Simulation summary

formula & case & theory & remark & d_Ti-H [angstrom] & smallest bond length d(Ti–Si) [angstrom] & d$_{max}$(Ti–Si) [angstrom] \\
\hline
bare C54-phase TiSi$_{2}$(001) & surface Ti atom (bonded to H and 8 Si; level with the adsorbate-free surface's top heavy atom) beside reacted GeH4 (split into GeH3 (on Si and Ti) and H (on Si and Ti)), coverage 0.64 per nm² & r²SCAN+rVV10 & the thin slab distorts; the surface is metastable, as it has a lower form; other products may be lower & 1.96 & 2.55 & 2.98 \\